Compound; Case; Method; Remark; Vertical level above valence band of β-Ga2O3 (charge 0 to -1) [eV]; Relaxation energy after the vertical transition (charge 0 to -1) [eV]; Mass-weighted displacement ΔQ between the charge states (0/-1) [amu^½ Å]
interstitial H near the interface of amorphous SiO2 on β-Ga2O3(010); 1.6 Å into the amorphous SiO2 from interface 2, bonded to 1 O at charge +1, bonded to 1 Ga at charge -1; HSE; "one site in one model; a metastable level; the H stays a proton, with its electrons on the stack's own atoms; its depth differs with its charge; this method missed its lab check; includes rebonding"; 5.08; 1.93; 10.3